Calculated properties

When a free-standing (001) film of 6 cation layers cut from polar orthorhombic (Pca21) ZrO2 (polar axis c, 1×2 cell, with 1 × (O²⁻ added on the positive face and O²⁻ taken off on the negative face) per 53 Å² cell) is calculated with r2SCAN on r2SCAN+rVV10 geometries (remark: not checked against measurements; it may have no barrier to the lower form; rough, as the bare film leaves this phase; only metastable), the E(film with charges on its faces) − E(bare film), per charge pair is 2.810 eV.
We ran r2SCAN+rVV10 on a vacuum-separated Hf0.5Zr0.5O2 (011) slab containing 12 cation planes and constructed from the non-centrosymmetric orthorhombic structure (space group Pca2_1) (c-axis polarization, plane-by-plane Hf/Zr alternation, 1 extra F⁻ on the + surface and as many F in place of O on the − surface per 37 Å² cell) (remark: not checked against measurements; the bare film is only metastable) and found that its reaction energy per pair of surface charges added to the bare film, consuming HF and releasing H2O (negative = favorable) is -5.080 eV and its ionisation energy change ΔIE from the bare film (bulk band-edge reference, two-face average) is 1.11 eV.